First-principles data

harmonic transition-state theory on r²SCAN+rVV10//rev-vdW-DF2 run on reaction Mo(PhEt)2* → Mo(cyclo[C(CHCH3)CHCHCHCHCH])(PhEt)* + H* on Mo(110) precovered with 9.1 H per nm², 1.75 nm² cell, PhEt: ethylbenzene (remark: the same calculation in rev-vdW-DF2 missed its lab check on clean surfaces' barriers; any barrier to entering the layer is left out; may be too fast, as any rise to the separated fragments isn't counted) finished: log10(s_r) at 300 °C, with s_r the reactive sticking coefficient without blocking by the layer = 0.0
harmonic transition-state theory on optB88-vdW//rev-vdW-DF2 run on CH3OH* → CH2OH* + H* on ethylbenzene-precovered Ru(0001) (1.3 molecules/nm²), 1.59 nm² cell, PhEt: ethylbenzene (remark: the same calculation in rev-vdW-DF2 missed its lab check on clean surfaces' barriers; any barrier to entering the layer is left out) finished: log10(s_r) at 300 °C, with s_r the reactive sticking coefficient without blocking by the layer = -4.9